Calculated properties

formula	symmetry	system	theory	remark	result	measured
InGaAs2(001)–Y interface	-	-	r2SCAN with HSE06 band edges	this method failed a lab check: a barrier's change between two contacts on one III–V crystal; this method failed a lab check: a barrier's change between two nitrides or other such compounds on Si or Ge	Schottky barrier Φ_n -0.35 eV	-
inverse spinel Mg2SnO4	Imma	holes	HSE06 with spin–orbit coupling	-	max. power factor/τ (T = 300 K) 39 ×10¹⁰ W/(m K² s); max. power factor/τ (T = 600 K) 50 ×10¹⁰ W/(m K² s); max. power factor/τ (T = 900 K) 52 ×10¹⁰ W/(m K² s)	-
Cs4Pr6OsI13	C2/m	-	r2SCAN+rVV10	-	total magnetization excluding 4f moments 0.00 μB per formula unit	-
Li2Mg3MnO6	C2/m	-	r2SCAN with spin–orbit coupling	-	Mn orbital moment for magnetization along the b axis -0.013 Bohr magnetons; m_L(Mn) with the spin axis along [1 0 −0.10] -0.014 Bohr magnetons	-
mercury(II) hydroxide nitrate	P21/c	-	r2SCAN+rVV10	-	magnitude of the N quadrupole coupling constant 0.153 MHz; highest N NQR frequency 0.126 MHz	-
zirconium diphosphide	Pnma	holes	HSE06 with spin–orbit coupling	-	Seebeck coefficient (1e+18 cm⁻³ doping, 300 K) -1 μV K⁻¹; Seebeck coefficient (1e+19 cm⁻³ doping, 300 K) -1 μV K⁻¹; Seebeck coefficient (1e+20 cm⁻³ doping, 300 K) -2 μV K⁻¹	-
tetragonal CsAuBr3 perovskite	-	after r2SCAN+rVV10 structural relaxation	G0W0 from r2SCAN	-	theoretical band gap 0.90 eV	band gap 1.6 eV
Rb2WO4	C2/m	Nb on W's site, in the growth that favours it most	r2SCAN with HSE06 band edges	further charges may be stable	E_form at the VBM (q = 0) 1.30 eV; E_form at the VBM (q = -1) 3.83 eV	-
NbMnCo2	P4/mmm	-	r2SCAN with spin–orbit coupling	-	manganese orbital moment m_orb for S ∥ c 0.011 Bohr magnetons; Mn orbital magnetic moment (spin quantization axis along a) 0.013 Bohr magnetons	-
Zr3Au2Al7	R-3m	197Au Mössbauer parameters	r²SCAN	-	Au Mössbauer ΔE_Q -1.05 mm/s; principal EFG component V_zz at the Au site -9.93 ×10²¹ V/m²; η of the EFG at Au 0.00	-
Sr6Pt2Ag	P-31m	-	r²SCAN	-	principal EFG component V_zz at the Pt site 0.66 ×10²¹ V/m²; η of the EFG at Pt 0.00	-
In12GaBi3	P4/mmm	-	r²SCAN	-	energy above the convex hull 92 meV atom⁻¹	-
Fr2CuF8	I4/mmm	-	HSE06	-	theoretical band gap 2.28 eV	-
CuAl0.893B0.107Se2	I-42d	randomly mixed alloy	HSE06	-	theoretical bowing constant of the band gap 0.79 eV	-
Fe3Ni12Cu	P4/mmm	-	r2SCAN with spin–orbit coupling	-	magnetic anisotropy constant K -0.28 MJ/m³; magnetic anisotropy energy (MAE) -0.020 meV per magnetic atom	-
Na3HgF6	R3	-	HSE06	-	theoretical band gap 0.77 eV	-
Ti4CrSb2	I4/mcm	-	r²SCAN	-	Curie–Weiss θ 86 K	-
ordered ZnSe0.25S0.75	P-43m	Mn_Zn, under the most favorable growth conditions for the defect	r2SCAN with HSE06 band edges	-	formation energy for E_F in the middle of the band gap 0.15 eV	-
TaN on SiGe(110)	-	-	r²SCAN	-	interface energy 0.87 J m⁻²	-
YIrGa4	Cmcm	-	r²SCAN	-	principal EFG component V_zz at the Ir site 12.2 ×10²¹ V/m²; η of the EFG at Ir 0.36; magnitude of the Ir quadrupole coupling constant 241 MHz; highest Ir NQR frequency 123 MHz	-
alpha-zinc pyrovanadate	-	Mo_V	DD-RSH-CAM	further charges may be stable	trap depth E_c − E_t (1+/0) 2.08 eV	-
hexagonal lanthanum(III) oxide	-	W_La, under the most favorable growth conditions for the defect	r2SCAN with HSE06 band edges	further charges may be stable	formation energy for E_F in the middle of the band gap 0.58 eV	-
vertical In2Se3-oct/Bi2Te2S heterostructure of monolayers	-	-	HSE06 with a spin-orbit shift	-	theoretical band gap of Bi2Te2S 0.576 eV; theoretical band gap of In2Se3-oct 1.504 eV	-
gallium monoarsenide	-	Zn_i	HSE06	-	trap level E_t − E_v (2+/1+) 0.96 eV; trap depth E_c − E_t (2+/1+) 0.40 eV; trap level E_t − E_v (1+/0) 1.25 eV; trap depth E_c − E_t (1+/0) 0.11 eV	-
ScPt2Au	P4/mmm	-	r²SCAN	-	principal EFG component V_zz at the Au site -9.08 ×10²¹ V/m²; η of the EFG at Au 0.00; magnitude of the Au quadrupole coupling constant 120 MHz; highest Au NQR frequency 60.0 MHz	-
Fr2CoCl5	I4mm	-	r2SCAN+U+rVV10	-	distance between the nearest cobalt and chlorine atoms 2.26 Å; distance between the nearest francium and chlorine atoms 3.61 Å	-
Sr2Cu2ZnO2S2	I4/mmm	V_Zn⁰, Zn-rich	r²SCAN	ends as Cu on Zn's site, 4.9 Å from a vacancy of Cu	total magnetic moment change ΔM 0.0 Bohr magnetons	-
UO3	Pm-3m	Ce on U's site, in equilibrium with the phases into which the crystal would decompose	r2SCAN with HSE06 band edges	The perfect crystal gains by a distortion that a defect or a carrier set off in another calculation, so it is probably unstable at 0 K, and these numbers are for the undistorted form	formation energy for E_F in the middle of the band gap 1.64 eV	-
BaSr(CO3)2	C2/c	T = 300 K	r²SCAN	-	four-phonon share of heat-carrying phonon scattering in per cent 13; coherence contribution to lattice thermal conductivity in percent 20	-
CH5SeSBr3	P1	-	r2SCAN+rVV10 shifted to the HSE06 gap	-	index of refraction n for 589 nm light 1.75	-
Ba2NiRuSi2	P-4m2	-	r2SCAN+rVV10	-	ρλ figure of merit along the worst transport axis 87.0 ×10⁻¹⁶ Ω m²	-
K2La(NO3)5·2H2O	Fdd2	-	r²SCAN	-	root-mean-square displacement of potassium atoms along a at 298 K 0.164 Å; rms vibrational amplitude of K in the b direction at 298 K 0.160 Å; rms displacement of K along c at 298 K 0.187 Å; root-mean-square displacement of lanthanum atoms along a at 298 K 0.121 Å; rms vibrational amplitude of La in the b direction at 298 K 0.118 Å; rms displacement of La along c at 298 K 0.122 Å	-